We ran r2SCAN-D4//ωB97X-D3(BJ) on the gas-phase dissociative electron attachment e⁻ + ZnMe(SiCl3) → Zn(SiCl3) + CH3⁻ (remark: not checked against measurements) and found that its thermochemical threshold energy at 0 K is 2.95 eV.

We ran B2GP-PLYP-D3(BJ)//ωB97X-D3(BJ) on the CHFI + Br⁺ + 2e⁻ channel in the electron ionization of gas-phase CHFBrI (remark: this method's mean absolute error is over its lab check's limit) and found that its thermochemical threshold energy at 0 K is 14.36 eV.

When the gas-phase dissociative electron attachment e⁻ + W(tBu)Cl5 → W(tBu)Cl4 + Cl⁻ is calculated with ωB97M-V//ωB97X-D3(BJ) (remark: not checked against measurements), the thermochemical threshold energy at 0 K is -1.88 eV.

We ran B2GP-PLYP-D3(BJ)//ωB97X-D3(BJ) on the dissociative attachment process e + C2H6 → H + C2H5⁻ in the gas phase (parent molecule: ethane) (remark: not checked against measurements) and found that its thermochemical threshold energy at 0 K is 4.53 eV.

When the reaction SCl3(g) + e⁻ → SCl2⁺(g) + Cl(g) + 2e⁻ is calculated with ωB97M-V//ωB97X-D3(BJ) (remark: not checked against measurements), the thermochemical threshold energy at 0 K is 10.09 eV.

We ran B2GP-PLYP-D3(BJ)//ωB97X-D3(BJ) on the gas-phase dissociative ionization e⁻ + SnH2(PMe3) → SnH(PMe3)⁺ + H + 2 e⁻ (remark: not checked against measurements) and found that its thermochemical threshold energy at 0 K is 8.42 eV.

When the gas-phase dissociative ionization e⁻ + Zn(SH)2 → Zn(SH) + SH⁺ + 2 e⁻ is calculated with B2GP-PLYP-D3(BJ)//ωB97X-D3(BJ) (remark: not checked against measurements), the thermochemical threshold energy at 0 K is 13.80 eV.

We ran B2GP-PLYP-D3(BJ)//ωB97X-D3(BJ) on e + ZnCl(O2CH) → O2CH + ZnCl+ + 2e (dissociative ionization, gas phase) (remark: not checked against measurements) and found that its thermochemical threshold energy at 0 K is 13.45 eV.